DFT results

Calculations on AlAgMg₂Se₄ in I4̄2m (+0.8% biaxial strain parallel to (001)) with DFT (PBEsol) yield a softest optical mode frequency at q = 0 (negative if unstable) of 42.96 cm-1, an average ε∞ of 5.852, a polarization-averaged long-wavelength refractive index of 2.419 and a Δn (ne − no) of -0.072.
With hybrid DFT (HSE06), we obtain for chalcopyrite AgGaS2 in I-42d (+1.5% biaxial strain in the (110) plane) a softest optical mode frequency at q = 0 (negative if unstable) of 40.50 cm-1.